Computed values

crystal & symmetry & theory & calculated band gap [eV] \\
\hline
orthorhombic Au$_4$Mg$_3$ & Immm, orthorhombic & optB88-vdW & 0.00 \\
SnSi3Se8 & C2 & PBE0 & 3.40 \\
orthorhombic Cd$_3$Zn$_2$Se$_2$Te$_3$ & Imm2, orthorhombic & r2SCANh & 1.58 \\
monoclinic Ba$_2$CaMoO$_6$ & C2/m, monoclinic & LAK & 2.77 \\